Computed values

Task: estimate the r²SCAN+rVV10 result for a C atom (bonded to 3 H and O; one of 4 alike) of intact adsorbed Hf(OMe)4 on hydroxylated monoclinic HfO2(-111), with 2.3 terminal OH and 2.3 bridging OH per nm² (coverage 0.76 per nm²) (remark: a bond of the surface opens).
Answer: shortest bond length C-H 1.09 Å, longest bond length C-H 1.10 Å, bond length C-O 1.42 Å and height above the adsorbate-free surface's top heavy atom 1.5 Å

Task: estimate the r²SCAN+rVV10 result for a C atom (in C8H10O2Ru; bonded to 2 H, C and Ru; one of 2 alike) of reacted tricarbonyl(2,3-dimethylbutadiene)ruthenium (split into C8H10O2Ru (on Mo) and CO (on Mo)) on bare Mo(110) (coverage 0.89 per nm²) (remark: other products may be lower).
Answer: shortest bond length C-H 1.08 Å, longest bond length C-H 1.09 Å, bond length C-C 1.43 Å, bond length C-Ru 2.25 Å and height above the adsorbate-free surface's top heavy atom 3.1 Å

Task: estimate the r²SCAN+rVV10 result for a C atom (in a molecule with no bond to the surface; bonded to 3 H and C; one of 2 alike) of intact adsorbed acetylacetone (enol) on α-Al$_{2}$O$_{3}$ (0001) (hydroxylated, bridging OH: 15.3 nm⁻²) (θ = 0.73 nm⁻²).
Answer: shortest bond length C-H 1.09 Å, longest bond length C-H 1.10 Å, bond length C-C 1.49 Å and height above the adsorbate-free surface's top heavy atom 3.0 Å

Task: estimate the r²SCAN+rVV10 result for a C atom (bonded to 3 H and Si; C-Si 1.85 Å) of intact adsorbed SiMe3(NHSiMe3) on bare amorphous InGaZnO4 (coverage 0.86 per nm²) (remark: one small patch, and a learned potential made the glass; a bond of the surface opens).
Answer: shortest bond length C-H 1.09 Å, longest bond length C-H 1.10 Å and height above the adsorbate-free surface's top heavy atom -0.9 Å